r2SCAN+rVV10 run on tetragonal CuAlSe2(101) on top of tetragonal K2HgO2(001) finished: separation work = 0.167 J m-2, minimum distance across the interface d_min = 3.29 Å, dipole-induced potential shift at the interface = 0.483 eV
HSE06 with r2SCAN's spin-orbit shift run on GaSe/HfS3 van der Waals heterostructure finished: computed energy gap of HfS3 = 1.94 eV, computed energy gap of GaSe = 2.98 eV
r2SCAN run on Cu3O6Sc (space group Cmmm) finished: net magnetic moment μ = 0.00 Bohr magnetons per atom
a dielectric-dependent hybrid + spin-orbit coupling run on junction between Ba0.5Sr0.5Sn0.25Ge0.75O3 and KNbO3, coherently strained to (001)-oriented Ba0.5Sr0.5Sn0.25Ge0.75O3 finished: valence band discontinuity ΔE_v (positive if higher in Ba0.5Sr0.5Sn0.25Ge0.75O3) = 0.238 eV, computed energy gap of Ba0.5Sr0.5Sn0.25Ge0.75O3 = 2.25 eV, computed energy gap of KNbO3 = 2.97 eV